Simulation summary

compound	symmetry	theory	result
Sc₂SeS	#166	r2SCAN	interband contribution to ε2 at 0.5 eV 53; interband contribution to ε2 at 0.75 eV 14; interband contribution to ε2 at 1 eV 8.8; interband contribution to ε2 at 1.25 eV 13; interband contribution to ε2 at 1.5 eV 23; interband contribution to ε2 at 2 eV 6.5
Rh₃Mn₂La	#191	r2SCAN	interband contribution to ε2 at 3 eV 15; interband contribution to ε2 at 5 eV 7.4
SrSb₂	#35	r²SCAN+rVV10	interband contribution to ε2 at 0.5 eV 19; interband contribution to ε2 at 0.75 eV 22; interband contribution to ε2 at 1 eV 18; interband contribution to ε2 at 1.25 eV 18; interband contribution to ε2 at 1.5 eV 17; interband contribution to ε2 at 2 eV 19
Ag9GaAl2	P4/mmm	r2SCAN	interband contribution to ε2 at 3 eV 5.1; interband contribution to ε2 at 5 eV 4.1
NbRu₂Si	#123	r2SCAN	interband contribution to ε2 at 3 eV 22; interband contribution to ε2 at 5 eV 14
GaInMgY	#47	r2SCAN	interband contribution to ε2 at 0.5 eV 24; interband contribution to ε2 at 0.75 eV 22; interband contribution to ε2 at 1 eV 19; interband contribution to ε2 at 1.25 eV 24; interband contribution to ε2 at 1.5 eV 39; interband contribution to ε2 at 2 eV 31
Zn₂Er	#74	r2SCAN	interband contribution to ε2 at 3 eV 8.0; interband contribution to ε2 at 5 eV 8.8
stage-1 LiC₆	-	r2SCAN	interband contribution to ε2 at 3 eV 0.74; interband contribution to ε2 at 5 eV 2.2